Computed values

orthorhombic platinum aluminum chromium oxide Pt$_2$AlCrO$_8$ (Immm)
functional: r2SCAN
log moment slope with log volume: 1.95
hydrostatic bulk modulus: 249 GPa